Calculated properties

r2SCAN+rVV10 with HSE06 band edges run on Sr3SnAs4 (Pnma), O on As's site, site 4c at 0.18 0.25 0.79, in the growth that favours it most finished: energy of defect formation with the Fermi level at the gap centre = 1.09 eV
r2SCAN+rVV10 with HSE06 band edges run on fibrous red P (P-1), substitutional carbon, 2i site at (0.04, 0.1, 0.35), under the growth conditions most favorable for the defect finished: energy of defect formation with the Fermi level at the gap centre = 1.70 eV
r2SCAN with HSE06 band edges run on Bi4Ge3O12 (I-43d), Cl on O's site, in the growth that favours it most (remark: further charges may be stable) finished: energy of defect formation with the Fermi level at the gap centre = 1.99 eV
r2SCAN with HSE06 band edges run on In2MoO6 (P4_2/mnm), interstitial hydrogen atom, in the growth limit that most favours this defect (remark: further charges may be stable; Its formation energy is below zero at every Fermi level, so either the crystal takes up this defect in bulk, or a competing phase that would limit it isn't listed) finished: energy of defect formation with the Fermi level at the gap centre = -1.32 eV